formula  system  functional  remark  result
breaking of the Ge-Si bond in a cluster model of SiGe, GeH(SiH₃)₂-SiH₃, on reaction with HF in the aqueous phase  3 more waters included explicitly, 1 mol dm⁻³ etchant, proceeds directly with no adduct  PBE0-D3(BJ)/SMD//B3LYP-D4  this method missed its lab check; the change with temperature is unreliable; ωB97M-V's barriers for Ge and SiGe are far above those from measured etch rates  base-10 logarithm of the per-bond Eyring rate in s⁻¹ at 80 °C and an etchant concentration of 1 mol L⁻¹ -16.0
the aqueous cleavage of the Si-H bond of SiH(SiH3)2-H (a cluster model of silicon) by HF2⁻  3 further explicit waters, etchant at 1 mol/L, associative path  ωB97M-V/C-PCM//B3LYP-D4  this method missed its lab check; the change with temperature is unreliable  base-10 logarithm of the per-bond Eyring rate in s⁻¹ at 80 °C and an etchant concentration of 1 mol L⁻¹ -0.4
aqueous reaction SiH₂(SiH₃)-OH + H₃PO₄ (Si–O cleavage, silicon cluster model)  3 extra explicit H2O, [etchant] = 1 M, associative pathway  LC-ωPBE-D3(BJ)/SMD//B3LYP-D4  this method missed its lab check; the change with temperature is unreliable  base-10 logarithm of the per-bond Eyring rate in s⁻¹ at 80 °C and an etchant concentration of 1 mol L⁻¹ 4.1; base-10 logarithm of the per-bond Eyring rate in s⁻¹ at 160 °C and an etchant concentration of 1 mol L⁻¹ 4.1
the aqueous cleavage of the Si-N bond of Si(NH2)2F-NHSiH3 (a cluster model of silicon nitride) by NH2O⁻  3 further explicit waters, etchant at 1 mol/L, associative path  PBE0-D3(BJ)/SMD//B3LYP-D4  this method missed its lab check; the change with temperature is unreliable; probably overstates the barrier, as another protonated group would leave first; ωB97M-V's Si-N barriers are far below those from measured etch rates  base-10 logarithm of the per-bond Eyring rate in s⁻¹ at 80 °C and an etchant concentration of 1 mol L⁻¹ 3.5
GeH₂(OH)–SGeH₃ + H₃O⁺(aq) (Ge–S acid hydrolysis, GeS₂ cluster model)  3 more waters included explicitly, 1 mol dm⁻³ etchant, proceeds directly with no adduct  LC-ωPBE-D3(BJ)/SMD//B3LYP-D4  this method missed its lab check; the change with temperature is unreliable; probably too high, as the hydronium must stay beside the bond  base-10 logarithm of the per-bond Eyring rate in s⁻¹ at 80 °C and an etchant concentration of 1 mol L⁻¹ -4.3; base-10 logarithm of the per-bond Eyring rate in s⁻¹ at 160 °C and an etchant concentration of 1 mol L⁻¹ -2.9
Ga(OH)₂(H₂O)–PH₂ + H₃O⁺(aq) (Ga–P acid hydrolysis, GaP cluster model)  6 extra explicit H2O, [etchant] = 1 M, hydrolysis pathway  PBE0-D3(BJ)/SMD//B3LYP-D4  this method missed its lab check; the change with temperature is unreliable; the metal has fewer neighbors than in many solids, so may react far more easily than its film; the metal may hold too few waters; ωB97M-V's barriers on metals are below measured ones  base-10 logarithm of the per-bond Eyring rate in s⁻¹ at 80 °C and an etchant concentration of 1 mol L⁻¹ 3.9; base-10 logarithm of the per-bond Eyring rate in s⁻¹ at 160 °C and an etchant concentration of 1 mol L⁻¹ 5.6
ethylenediamine-assisted hydrolysis of the Si–N bond in the silicon nitride cluster model Si(NH₂)₃-NHSiH₃ in aqueous solution  3 extra explicit H2O, [etchant] = 1 M, associative pathway  ωB97M-V/C-PCM//B3LYP-D4  this method missed its lab check; the change with temperature is unreliable; probably overstates the barrier, as another protonated group would leave first; ωB97M-V's Si-N barriers are far below those from measured etch rates  base-10 logarithm of the per-bond Eyring rate in s⁻¹ at 80 °C and an etchant concentration of 1 mol L⁻¹ -0.7
aqueous cleavage of the Si-Cl bond of Si(OSiH3)(OH)2-Cl (a cluster model of SiO2 with leftover Cl) by water (helped by HF)  3 extra explicit H2O, [etchant] = 1 M, associative pathway  PBE0-D3(BJ)/SMD//B3LYP-D4  this method missed its lab check; the change with temperature is unreliable  base-10 logarithm of the per-bond Eyring rate in s⁻¹ at 80 °C and an etchant concentration of 1 mol L⁻¹ 3.8
aqueous cleavage of the Si-N bond of Si(NHSiH3)2F-NHSiH3 (a cluster model of silicon nitride) by HO2⁻ (keeping its O-O bond)  3 extra explicit H2O, [etchant] = 1 M, associative pathway  LC-ωPBE-D3(BJ)/SMD//B3LYP-D4  this method missed its lab check; the change with temperature is unreliable; ωB97M-V's Si-N barriers are far below those from measured etch rates  base-10 logarithm of the per-bond Eyring rate in s⁻¹ at 80 °C and an etchant concentration of 1 mol L⁻¹ 5.8
aqueous cleavage of the Ti-N bond of Ti(OH)3-NHTi(OH)3 (a cluster model of the oxidised surface of a nitride of Ti) by HF2⁻ with NH4⁺  explicit solvation by 3 extra waters, 1 molar etchant in preassociated form, bond from metal to entering group formed first  r2SCAN-D4/SMD//B3LYP-D4  this method missed its lab check; the change with temperature is unreliable; the metal has fewer neighbors than in many solids, so may react far more easily than its film; the metal may hold too few waters; ωB97M-V's barriers on metals are below measured ones; forms with a further bridge, which can be much lower, were left out  log10 of the Eyring rate constant per bond (s⁻¹) at 80 °C and 1 M preassociated etchant 9.5
aqueous reaction Si(NH₂)₃-NH₂ + HF + HCl (Si–N cleavage, silicon nitride cluster model)  associative mechanism, 3 additional explicit waters, preformed etchant complex at 1 mol/L  DLPNO-CCSD(T)/CBS//B3LYP-D4 plus ωB97M-V/SMD solvation  this method missed its lab check; the change with temperature is unreliable; ωB97M-V's Si-N barriers are far below those from measured etch rates  log10 of the Eyring rate constant per bond (s⁻¹) at 80 °C and 1 M preassociated etchant 6.8
the aqueous cleavage of the Si-O bond of Si(OSiH3)F2-OSiH3 (a cluster model of SiO2) by OH⁻  3 further explicit waters, etchant at 1 mol/L, associative path  PBE0-D3(BJ)/SMD//B3LYP-D4  this method missed its lab check; the change with temperature is unreliable  base-10 logarithm of the per-bond Eyring rate in s⁻¹ at 80 °C and an etchant concentration of 1 mol L⁻¹ 3.6
Zr-N bond-breaking reaction in wet etching of an oxidized zirconium nitride surface (modeled as the cluster Zr(OH)₃-NH₂) by aqueous OH⁻  3 extra explicit H2O, [etchant] = 1 M, hydrolysis pathway  PBE0-D3(BJ)/SMD//B3LYP-D4  this method missed its lab check; the change with temperature is unreliable; the metal has fewer neighbors than in many solids, so may react far more easily than its film; the metal may hold too few waters; ωB97M-V's barriers on metals are below measured ones  base-10 logarithm of the per-bond Eyring rate in s⁻¹ at 80 °C and an etchant concentration of 1 mol L⁻¹ 7.3
aqueous cleavage of the Si-O bond of Si(OH)2-O in the ring Si(OH)2O(Si(OH)2O)2 (a cluster model of strained SiO2) by OH⁻  3 extra explicit H2O, [etchant] = 1 M, associative pathway  r2SCAN-D4/SMD//B3LYP-D4  this method missed its lab check; the change with temperature is unreliable  base-10 logarithm of the per-bond Eyring rate in s⁻¹ at 80 °C and an etchant concentration of 1 mol L⁻¹ 5.2
Ge-N bond-breaking reaction in wet etching of an oxidized germanium nitride surface (modeled as the cluster Ge(OH)₃-NH₂) by aqueous OH⁻  3 extra explicit H2O, [etchant] = 1 M, associative pathway  LC-ωPBE-D3(BJ)/SMD//B3LYP-D4  this method missed its lab check; the change with temperature is unreliable  base-10 logarithm of the per-bond Eyring rate in s⁻¹ at 80 °C and an etchant concentration of 1 mol L⁻¹ 6.1
the aqueous cleavage of the Zr-O bond of Zr(OH)3-OSi(OH)3 (a cluster model of a silicate of Zr) by water  3 further explicit waters, in pure water, hydrolysis  ωB97M-V/C-PCM//B3LYP-D4  this method missed its lab check; the change with temperature is unreliable; the metal has fewer neighbors than in many solids, so may react far more easily than its film; the metal may hold too few waters; ωB97M-V's barriers on metals are below measured ones; forms with a further bridge, which can be much lower, were left out  common logarithm of the transition-state theory (TST) rate per bond per second in pure water at 80 °C 3.2; common logarithm of the transition-state theory (TST) rate per bond per second in pure water at 160 °C 4.8